{"formula": "Sb2AsSe2", "sg": "C2/m, #12", "xc": "r2SCAN and r2SCAN+rVV10", "static dielectric constant κ": 52.4}
{"formula": "Hf2NbC3", "sg": "P-3m1, #164", "xc": "r2SCAN", "remark": "without LO-TO splitting", "ω_max(Γ) [1/cm]": 651}
{"formula": "La6MgSn2S14", "sg": "P3, #143", "xc": "r2SCAN", "remark": "signs depend on the cell's orientation", "r33 (electronic contribution) [pm/V]": -0.47, "r13 (electronic contribution) [pm/V]": 0.43, "r51 (electronic contribution) [pm/V]": 0.43, "r41 (electronic contribution) [pm/V]": 0.00, "r22 (electronic contribution) [pm/V]": -0.03, "r11 (electronic contribution) [pm/V]": 0.02}
{"formula": "YSeF", "sg": "Cmcm, #63", "xc": "r2SCAN", "strongest IR peak position [1/cm]": 191, "IR intensity of the most intense mode [km/mol]": 418, "total intensity of the IR-active modes [km/mol]": 1192, "largest ω_LO among the polar modes [1/cm]": 411}
{"formula": "Mg14NiMnO16", "sg": "P4/mmm, #123", "xc": "r2SCAN+U", "specific isochoric heat capacity c_v at T = 298 K [J g⁻¹ K⁻¹]": 0.841}
{"formula": "orthorhombic CuTa2O6", "sg": "Pmmm", "case": "at 600 K", "xc": "r2SCAN", "cubic anharmonicity of the forces at classical thermal amplitudes as a percentage of the harmonic term": 21, "% of heat-carrying phonon scattering from 4ph processes": 14, "off-diagonal contribution to lattice thermal conductivity in percent": 19}
{"formula": "LaMnSbO6", "sg": "P312, #149", "xc": "r2SCAN+U and HSE06", "largest thickness-shear coupling k² [%]": 2.7, "maximum e_31,f [C/m²]": 0.76, "largest energy harvesting figure of merit e_31,f²/ε [GPa]": 3.9}
{"formula": "Be2SnSiP4", "sg": "I-4, #82", "xc": "r2SCAN with spin–orbit coupling", "intrinsic electron or hole concentration at 600 K [cm⁻³]": 4.3e+14, "intrinsic electron or hole concentration at 900 K [cm⁻³]": 4.2e+16}
{"formula": "half-Heusler NbIrSn", "xc": "HSE06", "optical dielectric constant": 17.7, "refractive index": 4.21, "refractive index anisotropy (Δn)": 0.000, "below-bandgap Fresnel reflectance": 0.380, "optical polarizability [Å³ per formula unit]": 12.1}
{"formula": "CaNbSbO6", "sg": "P-31c, #163", "xc": "r2SCAN", "vibrational Helmholtz free energy at 50 K [meV/atom]": 69, "vibrational Helmholtz free energy at 100 K [meV/atom]": 68, "vibrational Helmholtz free energy at 200 K [meV/atom]": 59, "vibrational Helmholtz free energy at 298 K [meV/atom]": 43, "vibrational Helmholtz free energy at 600 K [meV/atom]": -41, "vibrational Helmholtz free energy at 1000 K [meV/atom]": -208}
{"formula": "Li3Y(BO3)2", "sg": "P21/c", "xc": "r2SCAN", "specific isochoric heat capacity c_v at T = 298 K [J g⁻¹ K⁻¹]": 0.838}
{"formula": "TaPt2", "sg": "Cmcm, #63", "case": "at 600 K", "xc": "r2SCAN", "cubic anharmonicity of the forces at classical thermal amplitudes as a percentage of the harmonic term": 24, "% of heat-carrying phonon scattering from 4ph processes": 18, "off-diagonal contribution to lattice thermal conductivity in percent": 16}
{"formula": "CsFe2S3", "sg": "Cmcm", "xc": "r2SCAN+rVV10 and HSE06", "strongest IR peak position [1/cm]": 329, "IR intensity of the most intense mode [km/mol]": 495, "total intensity of the IR-active modes [km/mol]": 906, "largest ω_LO among the polar modes [1/cm]": 415}
{"formula": "LuYO2(O2)", "sg": "Cm", "case": "at 300 K", "xc": "r2SCAN", "cubic anharmonicity of the forces at classical thermal amplitudes as a percentage of the harmonic term": 17, "% of heat-carrying phonon scattering from 4ph processes": 3, "off-diagonal contribution to lattice thermal conductivity in percent": 1}
{"formula": "Cu2MgSnTe4", "sg": "I-42m, #121", "case": "at 300 K", "xc": "r2SCAN+rVV10", "cutoff frequency for 50% of the phonon heat transport in 100 nm grains [1/cm]": 40, "cutoff frequency for 90% of the phonon heat transport in 100 nm grains [1/cm]": 84}
{"formula": "InOBr", "sg": "Pmmn, #59", "xc": "r2SCAN and r2SCAN+rVV10", "static dielectric constant κ": 7.7}